When La2Sc2Si2O (I4/mmm) is calculated with r²SCAN, the magnitude of CQ(Sc) is 12.6 MHz, the frequency of the uppermost Sc NQR line is 2.70 MHz, the EFG Vzz (Si) is 0.05 ×10²¹ V/m², the EFG asymmetry parameter η at the Si site is 0.00, the EFG Vzz (O) is 1.43 ×10²¹ V/m² and the EFG asymmetry parameter η at the O site is 0.00.
When Co3Sc2Zn (R-3m, no. 166) is calculated with r²SCAN, the magnitude of CQ(Co) is 11.8 MHz, the frequency of the uppermost Co NQR line is 2.52 MHz, the EFG Vzz (Zn) is -5.26 ×10²¹ V/m², the EFG asymmetry parameter η at the Zn site is 0.00, the magnitude of CQ(Zn) is 15.5 MHz and the frequency of the uppermost Zn NQR line is 4.65 MHz.
When Cr2GaMnTe6 (R3, no. 146) is calculated with r2SCAN+rVV10, the magnitude of CQ(Ga) is 7.53 MHz and the frequency of the uppermost Ga NQR line is 3.76 MHz.
We ran r²SCAN on HfMgSc4 (P4/mmm, no. 123) and found that its magnitude of CQ(Hf) is 904 MHz and its frequency of the uppermost Hf NQR line is 194 MHz.
When CeAgVO5 (C2/c) is calculated with r²SCAN, the magnitude of CQ(V) is 1.17 MHz and the frequency of the uppermost V NQR line is 0.243 MHz.
We ran r²SCAN on As6O24SrTi4 (R-3, no. 148) and found that its magnitude of CQ(As) is 14.4 MHz and its frequency of the uppermost As NQR line is 7.74 MHz.
When LaMgPd2 (Pmmn, no. 59) is calculated with r²SCAN, the magnitude of CQ(Mg) is 8.58 MHz, the frequency of the uppermost Mg NQR line is 2.49 MHz, the EFG Vzz (Pd) is 6.34 ×10²¹ V/m², the EFG asymmetry parameter η at the Pd site is 0.30, the magnitude of CQ(Pd) is 101 MHz and the frequency of the uppermost Pd NQR line is 29.8 MHz.
When BiCuNiO4 (Imma, no. 74) is calculated with r2SCAN+U, the magnitude of CQ(Cu) is 6.26 MHz, the frequency of the uppermost Cu NQR line is 3.41 MHz, the EFG Vzz (Ni) is 2.42 ×10²¹ V/m², the EFG asymmetry parameter η at the Ni site is 0.13, the magnitude of CQ(Ni) is 9.46 MHz and the frequency of the uppermost Ni NQR line is 4.74 MHz.
When BiS5SbSr2 (Cmc2_1, no. 36) is calculated with r2SCAN+rVV10, the magnitude of CQ(Sb) is 90.3 MHz and the frequency of the uppermost Sb NQR line is 24.2 MHz.
We ran r²SCAN on AlGa4Rh (I4/mcm, no. 140) and found that its magnitude of CQ(Al) is 17.9 MHz and its frequency of the uppermost Al NQR line is 5.36 MHz.
When Zr2NbSe4 (C2/m) is calculated with r²SCAN, the magnitude of CQ(Nb) is 26.5 MHz and the frequency of the uppermost Nb NQR line is 4.21 MHz.
We ran r²SCAN on AsFIrLa (P4/nmm, no. 129) and found that its magnitude of CQ(As) is 69.2 MHz, its frequency of the uppermost As NQR line is 34.6 MHz, its EFG Vzz (F) is 0.99 ×10²¹ V/m² and its EFG asymmetry parameter η at the F site is 0.00.
When BrHKORb (P2_1/m, no. 11) is calculated with r2SCAN+rVV10, the magnitude of CQ(Br) is 14.9 MHz and the frequency of the uppermost Br NQR line is 7.53 MHz.
We ran r²SCAN on URu4B4 (I41/acd) and found that its magnitude of CQ(B) is 0.440 MHz and its frequency of the uppermost B NQR line is 0.241 MHz.
We ran r2SCAN+rVV10 on AsCl3F6S (P2_12_12_1, no. 19) and found that its magnitude of CQ(S) is 29.6 MHz and its frequency of the uppermost S NQR line is 14.8 MHz.
We ran r²SCAN on AlCuS4Ti (Imma, no. 74) and found that its magnitude of CQ(Al) is 4.61 MHz, its frequency of the uppermost Al NQR line is 1.35 MHz, its EFG Vzz (Ti) is 1.10 ×10²¹ V/m², its EFG asymmetry parameter η at the Ti site is 0.78, its magnitude of CQ(Ti) is 6.58 MHz and its frequency of the uppermost Ti NQR line is 1.32 MHz.
When Ba3Ga2InSr3 (P-62m, no. 189) is calculated with r²SCAN, the magnitude of CQ(Sr) is 15.9 MHz, the frequency of the uppermost Sr NQR line is 2.58 MHz, the EFG Vzz (In) is -6.43 ×10²¹ V/m², the EFG asymmetry parameter η at the In site is 0.08, the magnitude of CQ(In) is 120 MHz and the frequency of the uppermost In NQR line is 20.0 MHz.
We ran r2SCAN+rVV10 on AgFrHfTe3 (P2_1/m, no. 11) and found that its magnitude of CQ(Hf) is 928 MHz and its frequency of the uppermost Hf NQR line is 198 MHz.
When C2Ti2Zr (R-3m, no. 166) is calculated with r²SCAN, the magnitude of CQ(Ti) is 10.5 MHz, the frequency of the uppermost Ti NQR line is 2.24 MHz, the EFG Vzz (C) is 0.40 ×10²¹ V/m² and the EFG asymmetry parameter η at the C site is 0.00.
When Mg3CuAg2In3 (P-62m) is calculated with r²SCAN, the magnitude of CQ(Cu) is 10.5 MHz, the frequency of the uppermost Cu NQR line is 5.25 MHz, the EFG Vzz (Ag) is 6.58 ×10²¹ V/m², the EFG asymmetry parameter η at the Ag site is 0.00, the EFG Vzz (In) is 6.68 ×10²¹ V/m² and the EFG asymmetry parameter η at the In site is 0.07.
We ran r²SCAN on In2MgPd9 (P4/mmm, no. 123) and found that its magnitude of CQ(In) is 4.79 MHz and its frequency of the uppermost In NQR line is 0.799 MHz.
When CuF2Li (R-3m, no. 166) is calculated with r²SCAN, the magnitude of CQ(Cu) is 25.7 MHz, the frequency of the uppermost Cu NQR line is 12.8 MHz, the EFG Vzz (F) is 9.82 ×10²¹ V/m² and the EFG asymmetry parameter η at the F site is 0.00.
We ran r²SCAN on LaNiZn2Ga (P4/mmm) and found that its magnitude of CQ(Zn) is 26.4 MHz, its frequency of the uppermost Zn NQR line is 7.90 MHz, its EFG Vzz (Ga) is -12.4 ×10²¹ V/m², its EFG asymmetry parameter η at the Ga site is 0.00, its magnitude of CQ(Ga) is 51.1 MHz and its frequency of the uppermost Ga NQR line is 25.6 MHz.
When CsGaF4 (P4/mmm) is calculated with r²SCAN, the magnitude of CQ(Ga) is 38.5 MHz and the frequency of the uppermost Ga NQR line is 19.2 MHz.